DFT results

1. Li₃CrMo₂O₆ in C2/m, No. 12: DFT (PBEsol) (remark: not the ground state; without LO-TO splitting) highest Γ-point phonon frequency 651 1/cm
2. NbAu₂ in Cmcm, No. 63: MACE-MPA-0 (machine-learned potential) (remark: without LO-TO splitting) highest Γ-point phonon frequency 164 1/cm
3. LuPdSi in P6₃/mmc, No. 194: PET-MAD-S 1.6 (machine-learned potential) (remark: without LO-TO splitting) highest Γ-point phonon frequency 315 1/cm
4. TiPtHg in P4/nmm, No. 129, +2.4% shear strain between [100] and [001]: DFT (PBEsol) (remark: without LO-TO splitting) highest Γ-point phonon frequency 264 1/cm
5. WMoO₆ in R3m, No. 160, +2% uniaxial strain along [0001]: hybrid DFT (HSE06) (remark: without LO-TO splitting) highest Γ-point phonon frequency 1086 1/cm
6. CrGe₂ in P6₂22, No. 180: SevenNet-l3i5 (machine-learned potential) (remark: without LO-TO splitting) highest Γ-point phonon frequency 258 1/cm
7. Pb₄SSe₂Te in R3m, No. 160, at 3 GPa: DFT (r2SCAN) (remark: without LO-TO splitting) highest Γ-point phonon frequency 211 1/cm
8. Cd₂HgZnS₄ in R3m, No. 160, +2% uniaxial strain along [1-100]: Stillinger-Weber (force field) (remark: without LO-TO splitting) highest Γ-point phonon frequency 439 1/cm
9. H₃OBr in R3m, No. 160: HSE06+D3 (remark: without LO-TO splitting) highest Γ-point phonon frequency 3060 1/cm
10. BaPtAu₄ in Cmmm, No. 65: DFT-LDA (remark: without LO-TO splitting) highest Γ-point phonon frequency 198 1/cm
11. HfPS in P4/nmm, No. 129: DFT (PBEsol) (remark: without LO-TO splitting) highest Γ-point phonon frequency 370 1/cm
12. Ta3Mn3Ir3Al2Tl in Imm2, -2.25% biaxial strain in the (001) plane: DFT (PBEsol) (remark: without LO-TO splitting) highest Γ-point phonon frequency 340 1/cm